Pb₂Ge₂C (space group No. 8) was studied in PBE, where its E_form equals 0.58 eV/atom.
Within PET-OMat-S (machine-learned potential), RuIr₂NiSi₈ (ruthenium iridium nickel silicide) (space group No. 8) is found to have an E_form of -0.42 eV/atom.
NaLaSn₂O₆ (sodium lanthanum tin oxide) (space group No. 38) was studied in SevenNet-0 (machine-learned potential), where its E_form equals -2.10 eV/atom.
B-Ta2O5 (space group C2/c) was studied in BLYP, where its E_form equals -3.15 eV/atom. Experiment gives Ta2O5 (β, orthorhombic) a formation enthalpy of -2047.3 kJ/mol, or -3.0313 eV/atom.
Within PBE+U, Co2NiP2O8 (space group P21/c) is found to have an E_form of -2.15 eV/atom.
1T-TiSSe (space group P3m1) was studied in LDA (remark: doubtful: it includes the strain energy of another functional's geometry), where its E_form equals -1.31 eV/atom.
Sr2TiNbO6 (space group P4/mmm) was studied in LDA (remark: doubtful: it includes the strain energy of another functional's geometry), where its E_form equals -3.41 eV/atom.
Hf₂NbMoC₄ (hafnium niobium molybdenum carbide) (space group No. 160) was studied in PET-OMat-S (machine-learned potential), where its E_form equals -0.64 eV/atom.
Within SCAN, In2Al2GaAs5 (space group C2) (remark: doubtful: it includes the strain energy of another functional's geometry) is found to have an E_form of -0.45 eV/atom.
HfTiCr₂N₄ (hafnium titanium chromium nitride) (space group No. 10) was studied in MACE-MPA-0 (machine-learned potential), where its E_form equals -1.07 eV/atom.
Within PBE, AgAlTe₂ (silver aluminum telluride) (space group No. 166) is found to have an E_form of -0.21 eV/atom.
Cs₂TiCl₆ (cesium hexachlorotitanate) (space group No. 225) was studied in PBE, where its E_form equals -1.89 eV/atom. When Cs2TiCl6 (Fm-3m) is measured, the formation enthalpy is -1797 kJ/mol.
HfSnO₄ (hafnium tin oxide) (space group No. 115) was studied in revPBE (remark: doubtful: it includes the strain energy of another functional's geometry), where its E_form equals -2.29 eV/atom.
BNbO4 (space group Cmmm) was studied in PBE (remark: doubtful: it includes the strain energy of another functional's geometry), where its E_form equals -1.79 eV/atom.
Within PBEsol, SrCaPt3O8 (space group R3m) (remark: doubtful: it includes the strain energy of another functional's geometry) is found to have an E_form of -1.52 eV/atom.
Within PBE, Mg₂AgOH₃ (space group No. 123) (remark: doubtful: it includes the strain energy of another functional's geometry) is found to have an E_form of -0.50 eV/atom.